DFT results

Task: estimate the PBE0-D3(BJ) result for gaseous HfCl3(StBu).
Answer: r_min(Hf–Cl), centre to ligand 2.306 Å, upper end of the range of central Hf to ligand Cl distances 2.320 Å, d(Hf-S), centre to ligand 2.375 Å, IAO charge on the central Hf 1.16 e and Bader charge of the central Hf atom 2.35 e

Q: What does ωB97X-D3(BJ) give for gaseous HfCl4(PH3)⁺ (doublet, cation of: tetrachloro(phosphine)hafnium)?
A: The shortest centre–ligand Hf–Cl bond distance is 2.284 Å, the max. central atom-ligand distance d(Hf-Cl) is 2.332 Å, the Hf–P interatomic distance is 3.059 Å, the θ_min(Cl–Hf–Cl) is 104 °, the maximum bond angle θ(Cl-Hf-Cl) is 115 ° and the Cl-Hf-P bond angle (min.) is 65 °.

Task: estimate the ωB97X-D3(BJ) result for gaseous HfCl4(thf)⁻ (doublet, anion of: tetrachloro(tetrahydrofuran)hafnium).
Answer: shortest centre–ligand Hf–Cl bond distance 2.420 Å, max. central atom-ligand distance d(Hf-Cl) 2.475 Å, Hf–O interatomic distance 2.361 Å, θ_min(Cl–Hf–Cl) 93 °, maximum bond angle θ(Cl-Hf-Cl) 149 ° and Cl-Hf-O bond angle (min.) 78 °

Q: What does ωB97X-D3(BJ) give for gaseous HfCl3(NC4H8)⁻ (doublet, anion of: trichloro(pyrrolidino)hafnium)?
A: The shortest centre–ligand Hf–Cl bond distance is 2.438 Å, the max. central atom-ligand distance d(Hf-Cl) is 2.452 Å, the Hf–N interatomic distance is 2.039 Å, the θ_min(Cl–Hf–Cl) is 97 °, the maximum bond angle θ(Cl-Hf-Cl) is 140 ° and the Cl-Hf-N bond angle (min.) is 96 °.

Q: What does ωB97X-D3(BJ) give for gaseous HfCl4(OH2)⁻ (doublet, anion of: aquatetrachlorohafnium)?
A: The shortest centre–ligand Hf–Cl bond distance is 2.408 Å, the max. central atom-ligand distance d(Hf-Cl) is 2.498 Å, the Hf–O interatomic distance is 2.429 Å, the θ_min(Cl–Hf–Cl) is 93 °, the maximum bond angle θ(Cl-Hf-Cl) is 153 ° and the Cl-Hf-O bond angle (min.) is 73 °.

Task: estimate the ωB97X-D3(BJ) result for gaseous HfCl3(NSi2H6) (name: trichloro(disilylamido)hafnium).
Answer: shortest centre–ligand Hf–Cl bond distance 2.329 Å, max. central atom-ligand distance d(Hf-Cl) 2.342 Å, Hf–N interatomic distance 2.009 Å, θ_min(Cl–Hf–Cl) 108 °, maximum bond angle θ(Cl-Hf-Cl) 115 ° and Cl-Hf-N bond angle (min.) 101 °

Task: estimate the ωB97X-D3(BJ) result for gaseous HfCl4(C2H4)⁺ (doublet, in loosely held pieces, cation of: tetrachloro(ethylene)hafnium) (remark: DFT may falsely share the charge between the ion's pieces).
Answer: shortest Hf–Cl distance 2.283 Å and shortest Hf–C distance 3.930 Å